[vdW-DF-cx] monoclinic Ta3Cu2Al4 in C2/m: density of electronic states g(E) within roughly 0.2 eV on either side of the Fermi level = 0.610 states/eV per atom
[rigid-ion Morse (force field)] hexagonal Mg2Sc2O5 in P63/mmc, -4.5% uniaxial deformation along [1-100], cell otherwise fixed: strain energy Es = 21.12 meV atom⁻¹, applied uniaxial stress (σ > 0 for tension) = -12.38 GPa